Simulation summary

| Formula | Symmetry | Case | Theory | Remark | Calculated Eg without the fault [eV] |
|---|---|---|---|---|---|
| AlSb | F-43m | coherent twin boundary on (111), a rotation twin, under 3% tensile strain along the plane's normal, counting the work against that constant stress, repeated every 36 Å | TASK on r2SCAN geometries | not checked against measurements | 2.085 |
| CdS | F-43m | inclusion of four hexagonally stacked layers on (111), both faces together, repeated every 54 Å | HSE06 on r2SCAN geometries | not checked against measurements | 2.108 |
| ZnSe (zinc monoselenide) | F-43m | extrinsic-type stacking fault on the (111) plane, repeated every 52 Å | HSE06 on r2SCAN geometries | - | 2.420 |
| ZnS | F-43m | coherent twin boundary on (111), a rotation twin, under 3% compressive strain along the plane's normal, counting the work against that constant stress, repeated every 36 Å | HSE06 on r2SCAN geometries | not checked against measurements | 3.388 |
| SiC (carborundum) | F-43m | anti-phase boundary on the (110) plane, after sliding sideways from the ideal structure, repeated every 30 Å | HSE06 on r2SCAN geometries | not checked against measurements | 2.227 |
| BAs (boron monoarsenide) | F-43m | (111) intrinsic stacking fault, repeated every 47 Å | HSE06 on r2SCAN geometries | - | 1.827 |
| GaAs | F-43m | intrinsic stacking fault on (111), under 2% compressive biaxial strain in the plane, repeated every 46 Å | HSE06 on r2SCAN geometries | not checked against measurements | 1.505 |
| Si (elemental silicon) | P63/mmc | I2 stacking fault on (0001), repeated every 51 Å | HSE06 on r2SCAN geometries | - | 0.970 |
| InP (indium monophosphide) | F-43m | (111) intrinsic stacking fault, under 2% compressive biaxial strain in the plane, repeated every 48 Å | TASK on r2SCAN geometries | not checked against measurements | 1.867 |
| InAs (indium monoarsenide) | P63mc | IDB* inversion domain boundary on (11-20), repeated every 30 Å | HSE06 on r2SCAN geometries | not checked against measurements | 0.387 |
| GaN (gallium mononitride) | P63mc | I2 stacking fault on (0001), under 2% compressive biaxial strain in the plane, repeated every 47 Å | DFT-r2SCAN | not checked against measurements | 2.440 |
| InN (indium mononitride) | P63mc | I1 stacking fault on (0001), repeated every 49 Å | DFT-r2SCAN | not checked against measurements | 0.08 |
| GaP | F-43m | extrinsic stacking fault on (111), repeated every 50 Å | DFT-r2SCAN | not checked against measurements | 1.848 |
| BN (boron nitride) | F-43m | (111) coherent twin boundary, a rotation twin, under 2% compressive biaxial strain in the plane, repeated every 36 Å | HSE06 on r2SCAN geometries | not checked against measurements | 5.782 |
| ZnTe (zinc telluride) | F-43m | (111) intrinsic stacking fault, repeated every 49 Å | HSE06 on r2SCAN geometries | - | 2.238 |
| CdTe | F-43m | intrinsic stacking fault on (111), under 3% tensile strain along the plane's normal, counting the work against that constant stress, repeated every 43 Å | HSE06 on r2SCAN geometries | not checked against measurements | 1.354 |
| AlAs | F-43m | intrinsic stacking fault on (111), under 2% compressive biaxial strain in the plane, repeated every 46 Å | HSE06 on r2SCAN geometries | not checked against measurements | 1.916 |
| ZnO | P63mc | I1 stacking fault on (0001), repeated every 50 Å | TASK on r2SCAN geometries | not checked against measurements | 2.234 |